DFT results

Cu1 Mg1 Pt4 [Cmmm], (010)-oriented surface; r2SCAN (remark: on (010), nearest to Pt); energy of CH4's fragments side by side in r2SCAN 0.18 eV
As2 S1 Te2 [R-3m]; r2SCAN+rVV10; energy of formation 0.0 eV per atom